A (001)-oriented surface of manganese iron gallium nitride (Mn2FeGaN) (#12) was studied in r2SCAN, where its surface energy σ equals 1.39 J m-2. a (10-11)-oriented intermetallic Nb2PdAl3 surface (#194) was studied in r2SCAN, where its surface energy σ equals 2.33 J m-2. The (31-1) surface of Nb2Cr2C3 (C2/m) was studied in r²SCAN+rVV10, where its surface energy σ equals 2.21 J m-2. Within r²SCAN+rVV10, a (212)-oriented S2O5F2 surface (#114) is found to have a surface energy σ of 0.12 J m-2. The (104) surface of FeCo4Al3 (P4/mmm) was studied in r2SCAN, where its surface energy σ equals 2.40 J m-2. Within r2SCAN, a (102)-oriented intermetallic Ba6RhPt2 surface (#58) is found to have a surface energy σ of 0.48 J m-2. The (-111) surface of Cd15Be8ZrO24 (P1) was studied in r2SCAN, where its surface energy σ equals 0.85 J m-2. a (001)-oriented Hf8Cr8Ag7LiS32 surface (#42) was studied in r2SCAN, where its surface energy σ equals 0.65 J m-2. Within r2SCAN, a (221)-oriented BeGeAsP surface (#9) is found to have a surface energy σ of 1.08 J m-2. The (101) surface of Rb2Se2O5 (P1) was studied in r2SCAN, where its surface energy σ equals 0.26 J m-2. Within r²SCAN+D4, a (010)-oriented surface of platinum hafnium telluride (PtHfTe4) (#31) is found to have a surface energy σ of 0.54 J m-2. A (001)-oriented surface of barium vanadium oxide (BaV3O8) (#11) was studied in r²SCAN+U, where its surface energy σ equals 0.51 J m-2. The (001) surface of Hf2ZrO (Cc) was studied in r²SCAN+rVV10, where its surface energy σ equals 2.25 J m-2. A (100)-oriented surface of sodium erbium chloride (NaErCl4) (#13) was studied in r2SCAN, where its surface energy σ equals 0.21 J m-2. Within PBEsol, the (10-10) surface of LaVGe3 (P63/mmc) is found to have a surface energy σ of 1.20 J m-2. Within r2SCAN, a (1-21)-oriented surface of calcium iridium niobium oxide (Ca7Ir16NbO48) (#12) is found to have a surface energy σ of 0.99 J m-2. The (110) surface of TlBiF4 (P21/m) was studied in r²SCAN+rVV10, where its surface energy σ equals 0.46 J m-2. Within LDA, a (20-21)-oriented surface of erbium copper aluminum silicide (Er3CuAl3Si2) (#189) is found to have a surface energy σ of 1.58 J m-2. Within r2SCAN, a (011)-oriented intermetallic Ca3Au3In surface (#63) is found to have a surface energy σ of 0.78 J m-2. a (100)-oriented RuTeSe surface (#198) was studied in r2SCAN, where its surface energy σ equals 0.95 J m-2. Within r2SCAN, a (001)-oriented AgLaOSe surface (#129) is found to have a surface energy σ of 0.88 J m-2. The (010) surface of CdGeO3 (C2/c) was studied in r2SCAN, where its surface energy σ equals 0.74 J m-2. Within r2SCAN, a (101)-oriented intermetallic Co5Ir4 surface (#139) is found to have a surface energy σ of 2.48 J m-2. Within r²SCAN+rVV10, a (110)-oriented surface of magnesium aluminum oxide (Mg2Al2O5) (#46) (remark: perhaps lowered by a distortion) is found to have a surface energy σ of 1.86 J m-2.